| Crystal | System | Method | Remark | Vacuum work function [eV] | lab value |
|---|---|---|---|---|---|
| (001)-oriented beta-BiFeO₃ surface | 10.7 Å thin film | PBEsol | not the ground state | 4.07 | BiFeO3 (R3c): work function = 4.8 eV |